Calculated properties

Crystal	Symmetry	Theory	Shear modulus G [GPa]	Young's modulus E [GPa]
Ba5Mg4Zn4	I4/m	DFT (r2SCAN)	13	32
Cs3Mn3V4O16	P-1	r2SCAN+U	21	52
Ca2HfO4	Pbca	DFT (r2SCAN)	67	173
Sc4MgIn3	Pmma	r2SCAN+rVV10	41	102
LuPdAl	P-62m	DFT (r2SCAN)	32	87
Sc2CuAl3	R-3m	DFT (PBEsol)	69	168
Ge3Te4	Fd-3m	r2SCAN+rVV10	11	30
LuAl3C3	Pbca	DFT (r2SCAN)	152	353